Q: What does PBEsol give for In3P2As (space group C2/m)?
A: The ⟨d⟩ from the In site to its 4 NNs is 2.647 Å.